Calculated properties

hafnium silicate (space group I4₁/amd) by SCAN => mass density 7.02 g/cm^3; vs experiment: density 6.97 g/cm³ (zircon type (hafnon), synthetic)
ScZr2N3 (space group Immm) by r²SCAN => average volume per atom 11.8 Å3/atom
BiMn₂O₆ (space group P3̄1m) by r²SCAN => mass density 6.88 g/cm^3
RbZnAs (space group P6̄m2) by r²SCAN+rVV10 => energy cost of the most favourable interchange of two atoms of different species 2.59 eV
Ni₇Cu₂ (space group P3̄1m) by r²SCAN (remark: 64% if the elements aren't told apart) => Wulff area fraction of the main facet family 45 %
(0 0 1) Cu₂CdSiSeS₃ surface (space group Cm) by HSE06, as a correction to r²SCAN+rVV10 => IP (HSE06) 5.55 eV, EA (HSE06, most stable surface) 3.41 eV
In24RuSi11S36 (space group P1) by r²SCAN+rVV10 => heat of formation -0.55 eV per atom
CoRu₃ (space group P6₃/mmc) by r²SCAN => calculated band gap E_g 0.00 eV